ordered InAs₀.₂₅Sb₀.₇₅ (I4̄2m, No. 121) | DFT-r2SCAN | shear modulus (Hill average) 23.47 GPa | Young's modulus (Hill average) 60.21 GPa | elastic constant C11 67.20 GPa | elastic constant C12 35.60 GPa | elastic constant C13 35.74 GPa | elastic constant C33 66.89 GPa